Computed values

According to r2SCAN, the Si_Ga–Li_Ga center in alpha-GaN (charge 0, Cs symmetry, local vibrational mode: the 5th highest of 11, mostly of atoms other than the defect's Si and Li, in a phonon gap) has a share of the mode's kinetic energy (on the defect's Si) of 0.03 and a share of the mode's kinetic energy (on an N 1.79 Å from the defect's Si, the 3rd highest in share of 3 such) of 0.03. According to TASK, interstitial oxygen near the SiO2/Si(111) heterointerface (depth 0.5 Å in Si (interface 2), bonded to 2 Si in charge state 0 and to 2 Si in charge state -2) (remark: one site in one model; one charge is only metastable; its depth differs with its charge; the same calculation in HSE06 missed its lab check) has a transition level above valence band of Si (0/-2) of 2.47 eV.